double perovskite Ba2MgTeO6, rubidium-on-barium substitution, 1 out of 8 by DFT (r2SCAN) → unit cell dimension a 8.144 Å, doped-site bond distance d_avg, averaged over the 12 nearest neighbours 2.929 Å, relative change in volume per atom 0.233 %
monoclinic SiC (C2, #5) by DFT (r2SCAN) → unit cell dimension a 4.276 Å, length of lattice vector b 14.02 Å, lattice parameter c 2.948 Å
γ-InSe (R3m, #160) by HSE06+D3 → unit cell dimension a 4.028 Å, lattice parameter c 25.70 Å, mass density 5.346 g/cm^3, mean nearest-neighbour distance 2.640 Å, mean interlayer distance 8.567 Å; vs expt.: a = 4.02, c = 25.05 Å (rhombohedral), density = 5.53 g/cm³ (rhombohedral)
orthorhombic BeSiN2 (Pna21), As substituting for N (site 2 of 2), 1 in 32 by hybrid DFT (HSE06) → unit cell dimension a 5.011 Å, length of lattice vector b 5.787 Å, lattice parameter c 4.713 Å, doped-site bond distance d_avg, averaged over the 4 nearest neighbours 2.080 Å, relative change in volume per atom 3.172 %
BiSbTe3, 2D slab by DFT (r2SCAN) → unit cell dimension a 4.345 Å, length of lattice vector b 7.537 Å, mean nearest-neighbour distance 3.063 Å, thickness excluding van der Waals radii 7.461 Å, average nearest-neighbor distance around Te (CN = 3) 3.086 Å
tetragonal RuIn2 (P4/mmm, #123), silver-on-indium substitution, 1 out of 16 by DFT (r2SCAN) → unit cell dimension a 4.552 Å, lattice parameter c 3.034 Å, doped-site bond distance d_avg, averaged over the 10 nearest neighbours 2.957 Å, relative change in volume per atom -0.470 %
CoMnS3 (P21/m) by DFT (PBEsol) → unit cell dimension a 5.833 Å, length of lattice vector b 3.264 Å, lattice parameter c 7.787 Å, mass density 4.852 g/cm^3, mean nearest-neighbour distance 2.224 Å, angle between the a and c axes of the conventional cell 104.1 deg
monoclinic MgCdSSe (Pm, #6) by DFT (r2SCAN) → unit cell dimension a 5.891 Å, length of lattice vector b 4.175 Å, lattice parameter c 8.352 Å
Sc2PbHfO6 (R3), Mn substituting for Sc (site 2 of 2), 1 in 8 by DFT (r2SCAN) → unit cell dimension a 5.525 Å, lattice parameter c 14.64 Å, doped-site bond distance d_avg, averaged over the 6 nearest neighbours 2.072 Å, relative change in volume per atom -0.937 %
SrLa2S2F4 (I4/mmm), Hf substituting for La, 1 in 10 by DFT (r2SCAN) → unit cell dimension a 4.040 Å, lattice parameter c 19.67 Å, doped-site bond distance d_avg, averaged over the 9 nearest neighbours 2.700 Å, relative change in volume per atom -1.426 %
orthorhombic Mg2GeSiN4 (Pmn2_1, #31), bismuth-on-silicon substitution, 1 out of 4 by DFT (r2SCAN) → unit cell dimension a 6.317 Å, length of lattice vector b 5.759 Å, lattice parameter c 5.151 Å, doped-site bond distance d_avg, averaged over the 4 nearest neighbours 2.208 Å, relative change in volume per atom 5.380 %
NiAs-type PtSn, silicon-on-tin substitution, 1 out of 24 by DFT (r2SCAN) → unit cell dimension a 4.126 Å, lattice parameter c 5.461 Å, doped-site bond distance d_avg, averaged over the 6 nearest neighbours 2.533 Å, relative change in volume per atom -0.884 %
monoclinic In4Ga4PSb7 (Pm, #6) by DFT (r2SCAN) → unit cell dimension a 6.254 Å, length of lattice vector b 4.426 Å, lattice parameter c 17.69 Å
tetragonal ZrS (P4/nmm, #129), magnesium-on-zirconium substitution, doped with 25% magnesium by DFT (r2SCAN) → unit cell dimension a 3.567 Å, lattice parameter c 5.737 Å, doped-site bond distance d_avg, averaged over the 6 nearest neighbours 2.675 Å, relative change in volume per atom 1.414 %
cubic Hf4O (Pm-3m, #221) by DFT (r2SCAN) → unit cell dimension a 4.492 Å
tetragonal Tl4InBr5 (I4/m, #87) by hybrid DFT (HSE06) → unit cell dimension a 10.67 Å, lattice parameter c 6.753 Å, mass density 5.758 g/cm^3, mean nearest-neighbour distance 3.363 Å, minimum atomic pair distance r_min 3.356 Å
monoclinic Sc5CO5 (C2/m, #12) by DFT (r2SCAN) → unit cell dimension a 10.04 Å, length of lattice vector b 4.388 Å, lattice parameter c 6.289 Å, mass density 4.010 g/cm^3, mean nearest-neighbour distance 2.165 Å, angle between the a and c axes of the conventional cell 108.8 deg
tetragonal Nb4Co5Sb5 (I-4, #82), titanium-on-niobium substitution, 1 out of 8 by DFT (PBEsol) → unit cell dimension a 9.215 Å, lattice parameter c 5.876 Å, doped-site bond distance d_avg, averaged over the 4 nearest neighbours 2.508 Å, relative change in volume per atom -0.191 %
cubic TiCu2Al (Fm-3m, #225), silver-on-aluminum substitution, 1 out of 8 by DFT (r2SCAN) → unit cell dimension a 5.989 Å, doped-site bond distance d_avg, averaged over the 8 nearest neighbours 2.651 Å, relative change in volume per atom 0.443 %
monoclinic SrPb2Br6 (C2/m, #12) by rVV10 → unit cell dimension a 7.815 Å, length of lattice vector b 4.512 Å, lattice parameter c 18.40 Å, mass density 5.075 g/cm^3, mean nearest-neighbour distance 3.080 Å, average nearest-neighbor distance around Br (CN = 3) 3.081 Å
monoclinic MgFe2O4 (P2/m, #10), manganese-on-iron substitution, 1 out of 8 by DFT (PBEsol) → unit cell dimension a 5.184 Å, length of lattice vector b 3.058 Å, lattice parameter c 5.204 Å, doped-site bond distance d_avg, averaged over the 4 nearest neighbours 1.816 Å, relative change in volume per atom -0.211 %
W2S2SeTe (Cm) by HSE06+D3 → unit cell dimension a 27.04 Å, length of lattice vector b 3.259 Å, lattice parameter c 5.619 Å, mass density 8.746 g/cm^3, mean nearest-neighbour distance 2.463 Å, angle between the a and c axes of the conventional cell 101.7 deg
rhombohedral TiTa3RuCo7 (R3m, #160), palladium-on-ruthenium substitution, 1 out of 4 by DFT (PBEsol) → unit cell dimension a 4.708 Å, lattice parameter c 23.43 Å, doped-site bond distance d_avg, averaged over the 6 nearest neighbours 2.449 Å, relative change in volume per atom 0.216 %
hexagonal Te2Se (P6_3mc, #186) by r2SCAN+D3(BJ) → unit cell dimension a 4.073 Å, lattice parameter c 12.68 Å, mass density 6.090 g/cm^3, mean nearest-neighbour distance 2.901 Å, mean interlayer distance 6.341 Å
KInH (R-3m), Na substituting for K, 1 in 8 by DFT (r2SCAN) → unit cell dimension a 5.097 Å, lattice parameter c 20.74 Å, doped-site bond distance d_avg, averaged over the 4 nearest neighbours 2.971 Å, relative change in volume per atom -1.635 %
hexagonal Ti2In (P6_3/mmc, #194) by DFT (r2SCAN) → unit cell dimension a 4.732 Å, lattice parameter c 5.690 Å, mass density 6.338 g/cm^3, mean nearest-neighbour distance 2.770 Å, minimum atomic pair distance r_min 2.732 Å
trigonal RuNi2Al3 (P-3m1, #164), germanium-on-aluminum substitution (next to 6 Ni and 2 Ru), 1 out of 18 by DFT (r2SCAN) → unit cell dimension a 4.106 Å, lattice parameter c 5.058 Å, doped-site bond distance d_avg, averaged over the 8 nearest neighbours 2.503 Å, relative change in volume per atom 0.173 %
monoclinic Ga3Al3PAs5 (Pm, #6) by DFT (r2SCAN) → unit cell dimension a 6.900 Å, length of lattice vector b 3.988 Å, lattice parameter c 9.761 Å
monoclinic TiGe3O8 (P2/m, #10) by DFT (r2SCAN) → unit cell dimension a 4.466 Å, length of lattice vector b 2.883 Å, lattice parameter c 8.940 Å
hexagonal ZnSe, germanium-on-selenium substitution, 1 out of 18 by hybrid DFT (HSE06) → unit cell dimension a 4.018 Å, lattice parameter c 6.669 Å, doped-site bond distance d_avg, averaged over the 4 nearest neighbours 2.530 Å, relative change in volume per atom 0.546 %
orthorhombic La2Cu3MnGe4 (C222, #21), indium-on-germanium substitution (site 1 of 3), 1 out of 12 by DFT (r2SCAN) → unit cell dimension a 6.050 Å, length of lattice vector b 6.030 Å, lattice parameter c 10.31 Å, doped-site bond distance d_avg, averaged over the 4 nearest neighbours 2.603 Å, relative change in volume per atom 1.264 %
BaMg2Si2 (I4/mmm), Li substituting for Mg, 1 in 10 by DFT (r2SCAN) → unit cell dimension a 4.646 Å, lattice parameter c 11.01 Å, doped-site bond distance d_avg, averaged over the 4 nearest neighbours 2.802 Å, relative change in volume per atom -0.324 %